Calculated properties

a shorted capacitor of tetragonal (P4mm) BaTiO3 (001) on SrO-ended SrRuO3(001) and under Ag(001), 17 cation planes thick, ending in TiO2, cubic perovskite SrRuO3 and fcc Ag strained to fit the film, abrupt single-domain model, polarized away from the top interface, reached by spontaneous reversal from the opposite polarity, planes counted from the interface that the polarization points away from by r2SCAN+rVV10 (remark: not checked against measurements) => electronic density of states D(EF) in cation layer 7 0.0034 per eV per cation, electronic density of states D(EF) in cation layer 8 3.5e-05 per eV per cation, electronic density of states D(EF) in cation layer 9 0.0017 per eV per cation, electronic density of states D(EF) in cation layer 10 1.8e-05 per eV per cation, electronic density of states D(EF) in cation layer 11 0.00094 per eV per cation, electronic density of states D(EF) in cation layer 12 1.3e-05 per eV per cation
hydroxylated monoclinic ZrO2(-111), with 4.5 bridging OH per nm², C atom (bonded to 3 F and C) of intact adsorbed CF3COOH, coverage 0.75 per nm² by r2SCAN+rVV10 (remark: at best metastable, as a reacted form is lower; a bond of the surface opens) => length of the shortest carbon–fluorine bond 1.33 Å, d_max(C–F) 1.35 Å, interatomic distance between bonded C atoms 1.55 Å, perpendicular height above the outermost heavy atom of the adsorbate-free substrate 1.7 Å
In-Ga-Zn oxide (amorphous, 1:3:2 metal atomic ratio), O atom (bonded to 3 Ga; 2.57 Å from the defect) at interstitial H (charge +1; as a hydroxyl; nearest metals Zn at 2.3 Å, In at 2.6 Å, Ga at 2.8 Å, Zn at 2.9 Å and Ga at 2.9 Å) by r2SCAN meta-GGA (remark: not checked against measurements; a learned potential made the glass; includes a lasting rearrangement of the glass; without the cell's charged background, about 0.2 eV higher per unit of positive charge; with the core hole its sign may differ) => initial-state chemical shift of the O 1s binding energy from its mean in the defect-free film 0.35 eV, O 1s binding energy shift in the initial-state approximation, relative to the same atom without the defect -0.01 eV
Pca2_1 Hf₀.₅Zr₀.₅O₂:(Gd,Si) with 6.25% Gd and 3.12% Si on the cation sublattice and 1.56% charge-compensating V_O on the O sublattice, stress-free, one quasi-random Zr15Hf14Gd2SiO63 cell by HSE06 hybrid DFT (remark: not checked against measurements) => average ion-clamped dielectric constant ε∞ 4.45
reaction 3 HfBr4(g) + 4 NH3(g) → Hf3N4(s) + 12 HBr(g) by r2SCAN+rVV10//rev-vdW-DF2 (remark: this method missed its lab check, putting depositions too far uphill) => reaction energy without zero-point or thermal corrections 8.40 eV, ΔG_rxn (200 °C, each gas at 1 bar) 4.55 eV, ΔG_rxn (300 °C, each gas at 1 bar) 4.02 eV, ΔG_rxn (400 °C, each gas at 1 bar) 3.50 eV
molybdenite (MoS₂) [No. 194], interstitial hydrogen next to a titanium-on-molybdenum substitution, 2H polytype, at the measured lattice, charge -1, Cs symmetry, local vibrational mode: the highest of 3, mainly a stretch of S-H by r2SCAN meta-GGA (remark: the structure may be metastable in r2SCAN) => mode kinetic energy fraction on the defect H 0.97, normalized kinetic energy distribution (KED) weight in the mode for a neighboring S atom 1.35 Å away from the defect's H 0.03, angle between the c axis and the displacement of the defect H atom 12 degrees
wurtzite AlN [No. 186], nitrogen monovacancy next to a hafnium-on-aluminum substitution, charge +1, spin 1/2, about Cs symmetry by DD-PBE0 on HSE06 geometries => spin population summed over all Al atoms 0.39 electrons, spin population summed over all Hf atoms 0.35 electrons, spin population summed over all N atoms 0.25 electrons
initially clean Cu(110) with 5.6 S atoms added per nm², recoil ejection of S from the surface, kick along the outward normal to the S atom, which has 5 S-Cu bonds to the surface and is outermost, 0.72 nm² cell at 0 K, one trajectory after a recoil of 5.351 eV by r2SCAN molecular dynamics => atomic-sphere magnetic moment of the S at t = 9.41 fs 0.00 μB, atomic-sphere magnetic moment of the S at t = 20.47 fs 0.00 μB, atomic-sphere magnetic moment of the S at t = 34.8 fs 0.58 μB, atomic-sphere magnetic moment of the S at t = 50.97 fs 0.81 μB, atomic-sphere magnetic moment of the S at t = 75.64 fs 0.95 μB, atomic-sphere magnetic moment of the S at t = 109.61 fs 1.02 μB
one S atom on free-standing bicrystalline graphene with a 21.8° misorientation (pentagon-heptagon tilt boundary) by rev-vdW-DF2 on r2SCAN+rVV10 geometries (remark: barely checked against measurements; a lower site may be missing) => BE at the most stable site (vs. gas-phase atom, positive if bound) 1.31 eV, energy of the deepest site relative to adsorption on the pristine sheet -0.47 eV
decomposition of surface-bound PtI₂ to surface-bound PtI and iodine adatom on Pt(111) by optB88-vdW//rev-vdW-DF2 (remark: this method puts whole depositions too far uphill) => ΔrE for separately adsorbed species 0.06 eV
cubic ZnTe [No. 216], in tension along [100], other stresses relaxed by DFT (PBEsol) (remark: past the first instability in r2SCAN) => true stress at 30% tensile strain 14.2 GPa, true stress at 32.5% tensile strain 14.9 GPa, true stress at 35% tensile strain 15.4 GPa, true stress at 37.5% tensile strain 15.5 GPa, true stress at 40% tensile strain 15.3 GPa, true stress at 42.5% tensile strain 14.6 GPa
amorphous HfO₂ surface model (OH coverage = 6.7 nm⁻²), band of the O-H stretch of hydrogen-bonded OH bonded to two Hf (one mode per cell) at the reacting site before the step O-H* + O-HfCl3* → (O)2HfCl2* + HCl (earlier: HfCl4 binds at O-H and loses Cl as HCl), 1.2 nm² cell by r2SCAN+rVV10 (remark: one small patch, and a learned potential made the glass) => average length of the bonds undergoing the stretching vibration 1.028 Å, Cartesian interatomic force constant along the bond 22.9 eV/Å², H···O hydrogen bond distance 1.45 Å
SiO₂, primary knock-on silicon atom, α-quartz structure, bonded to 4 O, 180-atom cell at 0 K, kicked about 3° off [10-10], 50° from pointing at a bonded neighbour, on a line that passes 1.0 Å from the O atom 4.0 Å ahead by r2SCAN molecular dynamics => peak displacement of the struck atom (32.6 eV recoil) 3.22 Å, peak displacement of the struck atom (35.7 eV recoil) 3.35 Å, peak displacement of the struck atom (42.8 eV recoil) 3.58 Å, peak displacement of the struck atom (51.4 eV recoil) 4.86 Å, peak displacement of the struck atom (56.3 eV recoil) 5.13 Å, peak displacement of the struck atom (61.6 eV recoil) 5.72 Å
dimerized 2×1 (100) surface of Si₀.₅Ge₀.₅ with one hydrogen atom chemisorbed on each dimer atom, band of the C-H stretch of CH2 bonded to C and N (mixed with the symmetric C-H stretch of CH3 bonded to N; the lower in wavenumber of 2 such; 3 modes per cell) at the reacting site after the step Si-H* + Hf(NEtMe)4 → Si-Hf(NEtMe)3* + HNEtMe, 1.2 nm² cell by rev-vdW-DF2 (remark: not checked against measurements; one random arrangement of the alloy; the product may have lower forms) => absolute IR intensity A per cell (E-field perpendicular to the surface) 80 km/mol
product complex of the gas-phase ligand exchange Ir(hfac)(CO)2 + SiH2Cl2 → IrCl(CO)2 + SiH2ClOC(CF3)(CHC(CF3)(O)), singlet; hfac: hexafluoroacetylacetonate by r2SCAN-D4//ωB97X-D3(BJ) (remark: not checked against measurements) => H − H(separated reactants) at 298 K 18.4 kJ mol⁻¹
perovskite SrHfO₃ with 1 La and 1 Li both substituting for Sr per 8 formula units, lowest arrangement found, stress-free, space group Pm by HSE06 on r2SCAN+rVV10 geometries (remark: not checked against measurements) => calculated bandgap energy 5.94 eV
gallium in place of an tantalum atom in amorphous Ta₇₅Si₂₅, mean over sites by PBEsol on r2SCAN geometries (remark: not checked against measurements; a learned potential made the glass; only 2 sites gave a value; sites were chosen for an easy hop of the host's atom) => binding energy to a neighboring Ta vacancy (positive = attractive) -0.12 eV
carbon-doped oxide (SiCOH) with one CH3 per Si (amorphous Si₂₂C₂₂O₃₃H₆₆ model), one NO molecule, at one cell's lowest site, centred 1.07 Å from the nearest atom of the undisturbed glass, closest contact O to H 2.72 Å by rev-vdW-DF2 on r2SCAN+rVV10 geometries (remark: not checked against measurements; the glass is a bond-switching model; the search can miss sites where the gas takes an electron or reacts) => incorporation energy E_inc (free-gas reference, negative means bound) -0.20 eV
P(CH₃)₃* → P(CH₃)₂* + CH₃* on the Al/Cu-terminated θ-CuAl₂(101) surface by RPBE//rev-vdW-DF2 (remark: not checked against measurements) => ΔrE for separately adsorbed species -0.01 eV
amorphous Ga2O3, H atom (neighbours Ga at 1.60 Å (which has 3 O); nearest O at 2.56 and 2.64 Å) at an O vacancy holding two H (charge +2; as one H on metal and a hydroxyl; the missing O was bonded to 3 Ga; nearest metals Ga at 1.9 Å, Ga at 2.3 Å, Ga at 2.5 Å, Ga at 2.7 Å and Ga at 2.9 Å) by HSE06 on r2SCAN geometries (remark: such values missed their lab check, which had only other elements; a learned potential made the glass) => ²H quadrupole coupling constant C_Q 0.066 MHz, quadrupole asymmetry parameter η 0.05
Nb substituting for one Si atom at a depth of 3.1 Å in Si-terminated PtSi(011), axes b < a < c, Nb relaxes off the site by RPBE on rescaled rev-vdW-DF2 geometries (remark: the same calculation in rev-vdW-DF2 missed its lab check on pure metals) => substitution energy of Nb for Si relative to bulk Nb and bulk Si 1.33 eV, solute segregation energy (zero at the corresponding site 5.1 Å deep, negative where this site is more stable) -0.47 eV
polar Pca2₁ Hf₀.₅Zr₀.₅O₂ with cation-site Ga and anion-site F fractions of 3.12% and 1.56% respectively, stress-free, one quasi-random Zr16Hf15GaO63F cell by DFT-LDA (remark: not checked against measurements) => polycrystalline bulk modulus in the Hill approximation 224 GPa, Hill-averaged shear modulus 110 GPa
CH₃CH(CH₃)OH adsorbed on Mo(110) with a precoverage of 1.8 CH₂CHCHCH₂ nm⁻², 1.12 nm² cell by rev-vdW-DF2 (remark: this method missed its lab check on clean surfaces; the layer has a lower arrangement that the search missed) => adsorption energy E_ads (negative = bound) -0.80 eV, adsorption energy relative to that on the clean surface (positive = destabilized) 0.23 eV
gaseous SiCl2(NHMe2), name: dichloro(dimethylamine)silicon by G0W0@ωB97X-D3(BJ)//ωB97X-D3(BJ) => binding energy of the occupied level numbered 1 from the HOMO, degenerate sets counted once 8.4 eV, binding energy of the occupied level numbered 2 from the HOMO, degenerate sets counted once 10.7 eV, binding energy of the occupied level numbered 3 from the HOMO, degenerate sets counted once 11.2 eV, binding energy of the occupied level numbered 4 from the HOMO, degenerate sets counted once 11.3 eV, binding energy of the occupied level numbered 5 from the HOMO, degenerate sets counted once 12.0 eV, binding energy of the occupied level numbered 6 from the HOMO, degenerate sets counted once 12.8 eV
aqueous F⁻ attack on the Si-H bond of SiH₂(SiH₃)-H, a cluster model of silicon, in the presence of NH₄⁺, 3 further explicit waters, etchant at 1 mol/L, its parts already together, associative path by LC-ωPBE-D3(BJ)/SMD//B3LYP-D4 (remark: this method missed its lab check) => free energy of the pre-reaction complex with respect to the isolated reactants at 25 °C 29.2 kJ mol⁻¹, G_rel of the 1st TS (forming Si–F bond, 25 °C, zero at separated reactants) 67.0 kJ mol⁻¹, free energy ΔG of the reaction intermediate referenced to infinitely separated reactants (adduct, 25 °C) 65.6 kJ mol⁻¹, free energy of the second transition state (Si–H bond breaking and hydrogen transfer) with respect to the isolated reactants at 25 °C 97.4 kJ mol⁻¹, G(product complex) − G(separated reactants) at 25 °C -12.5 kJ mol⁻¹
β-ZrF₄(100) with one added ZrF₄ unit, reaction Zr* + 4 F* + 3 SiH4(g) → ZrH3F(g) + 3 SiH3F(g) at the added Zr atom (originally bonded to 6 F), 1.54 nm² cell by r2SCAN+rVV10 (remark: this method missed its lab check on which materials etch) => overall reaction energy per atom removed 5.67 eV
Ta(CH₃O)₅(NH₃)* → Ta(CH₃OH)(CH₃O)₄(NH₂)* on the N-terminated ε-TaN(10-11) surface by optB88-vdW//rev-vdW-DF2 (remark: the same calculation in rev-vdW-DF2 missed its lab check; the barrier may be too low, as DFT didn't follow the whole path; a much lower path may exist) => transition-state energy relative to the adsorbed reactant 1.95 eV
outward diffusion of N at the Si-terminated C49-TiSi2(021) surface, axes a < c < b, the most weakly bound atom of an adsorbed layer of 9.8 N atoms/nm² (8 per cell), with the others left on the surface, from its most stable site up to 2.37 Å deep to that on the surface by RPBE + harmonic transition-state theory on rescaled rev-vdW-DF2 geometries and vibrations (remark: not checked against measurements; the real surface would probably be partly covered by its own adatoms; the layer reconstructs the surface, and other reconstructions may be lower; a whole plane shifted sideways, so it may depend on the slab's size; a lower route may have been missed; the highest saddle may be that of a move along the surface; rough, as the saddle is mainly a motion of other atoms) => log10 k (k in s⁻¹) at 200 °C 5.8, log10 k (k in s⁻¹) at 300 °C 7.1, log10 k (k in s⁻¹) at 400 °C 8.0
4H-SiC, scandium-on-silicon substitution next to a fluorine-on-carbon substitution, 4H polytype, charge -1, spin 1/2, on the hexagonal site of Si and the quasi-cubic site of C, about Cs symmetry, nucleus: Si with 3 C at 1.87 to 1.94 Å, 2.84 Å from the atom with the most spin, mean of 2 alike by HSE06 hybrid DFT => N↑ − N↓ in the atom's Voronoi cell 0.197 electrons, Ns↑ − Ns↓ in the atom's PAW sphere 0.028 electrons, l = 1 component of the spin population in the atom's PAW sphere 0.074 electrons, d-orbital spin population in the atom's PAW sphere 0.005 electrons
polar orthorhombic (Pca21) HfO2 with Lu on 6.25% of the cation sites and compensating vacancies on 1.56% of the O sites, (001) film at 0% biaxial strain, one quasi-random Hf30Lu2O63 cell, uniform polarization reversal through the tetragonal structure by r2SCAN meta-GGA (remark: the same calculation in r2SCAN+rVV10 missed its lab check; real films switch at far lower fields) => intrinsic coercive field from max. dE/dP along the path, forward switching 15.0 MV/cm, backward intrinsic coercive field (maximum-slope estimate from the switching path) 13.8 MV/cm
clean W(110), band of the bend of NH bonded to C and two W (mixed with the bend of CH bonded to two C and W; the higher in wavenumber of 2 such; 2 modes per cell) at the reacting site after the step aniline → NHPh* + H* (aniline dissociates at a bond to H), 1.1 nm² cell by r2SCAN+rVV10 (remark: such values missed their lab check in r2SCAN+rVV10; the product may have lower forms) => lower end of the band's harmonic frequency range 1200 cm-1, highest harmonic normal-mode frequency within the band 1223 cm-1
Ga-Zn-O in the amorphous phase (Ga:Zn at. ratio 1:2), Ga atom (with a share of the trapped electrons; neighbours O at 1.83, 1.91 and 1.91 Å; nearest metal Ga at 2.52 Å; 1.5 Å from the defect) at an O vacancy with one H 2.8 Å away (charge -1; as H on metal; the missing O was bonded to 3 Ga; the metals nearest to the vacant site are Ga at 1.5 Å, Ga at 1.6 Å, Ga at 2.5 Å, Zn at 3.3 Å and Zn at 3.7 Å) by r2SCAN meta-GGA (remark: a learned potential made the glass; metals trap two of the electrons, and in HSE06 such forms are almost never as stable as charge +1) => s-electron gain inside the atomic sphere vs. the same atom with no defect 0.07